Calculated properties

compound, space group, theory, calculated lowest direct bandgap [eV]
Cs2ZnSnI6, P4/m, HSE06@PBE, 1.893